Q: What does AM05 give for ScPt6In [P4/mmm, no. 123]?
A: The electronic density of states near the Fermi level (within about 0.4 eV) is 0.616 states/eV per atom.

Q: What does MVS give for Mo substituting for Ta in TaAu5 [Amm2] (1 in 6)?
A: The electronic density of states near the Fermi level (within about 0.4 eV) is 0.496 states/eV per atom.